First-principles data

According to RPBE, the (110) surface of bcc In (t_film = 10.8 Å) has a work function of 3.57 eV. As measured, In (I4/mmm) has a work function of 4.09 eV (polycrystal, photoelectric effect). At the PBEsol+D3 level, the (11-20) surface of MgCd4Se5 [R3m] (4.4 Å film) (remark: doubtful: it includes the strain energy of another functional's geometry) shows a surface energy of 0.49 J/m2. At the DFT (LDA) level, the (101) surface of MnFe [P4/mmm, no. 123] (t_film = 7.9 Å) (remark: doubtful) shows a work function of 5.04 eV. At the DFT-r2SCAN level, a (0001) film of Cu (about 8 Å thick, with Pd for the outermost Cu) shows a work function of 5.16 eV. According to MACE-MPA-0 (machine-learned potential), TiSiC2 [P6_3mc, no. 186] has an energy of formation of -0.12 eV/atom. According to DFT-PBE, a neutral W vacancy in WGeSi [Cmcm] (36-atom cell, from the pure elements) (remark: doubtful: it includes the strain energy of another functional's geometry) has a defect formation energy of 1.66 eV. At the PBE0 level, Cl on the S site (next to 3 Ti) in SnTiS4 [P-3m1, no. 164] (1 out of 16) (remark: doubtful) shows a net spin moment of the cell of 0.500 μB and a largest spin moment on one atom of 0.149 μB. According to DFT-PBE, Ge2Sn6PO15 [Pmm2, no. 25] has a lattice constant a of 6.412 Å, a lattice constant b of 6.780 Å and a lattice constant c of 7.020 Å. According to PW91+U, the (11-20) surface of wurtzite ZnS [P63mc] (3.8 Å film) (remark: doubtful: it includes the strain energy of another functional's geometry) has a surface energy of 0.33 J/m2. According to PBE+D3(BJ), Cd on the Ag site (site 3 of 3) in dyscrasite (Ag3Sb) [Pmm2, no. 25] (doped with 16.7% cadmium) has a density of states within about 0.4 eV of the Fermi level of 0.341 states/eV per atom. At the PBE+D3(BJ) level, vanadium on the Sn site in SnHfSe4 [P-3m1, no. 164] (1 out of 4) shows a computed gap between filled and empty levels of 0.000 eV. According to DFT-PBEsol, a (001)-oriented slab of IrO2 (around 10 angstroms thick, outermost iridium swapped out for germanium) has a density of states within about 0.2 eV of the Fermi level of 0.431 states/eV per atom.